DFT results

With r2SCAN+D3, we obtain for C15 ZrZn₂ (space group Fd-3m, cubic) a longitudinal speed of sound of 5.41 km/s, a transverse speed of sound of 3.19 km/s and a Debye temperature of 416 K. Experimentally, ZrZn2 (Fd-3m) has a Debye temperature of 327 K (cubic Laves phase, MgCu2 type, polycrystal, calorimetric, at 0 K, zero field).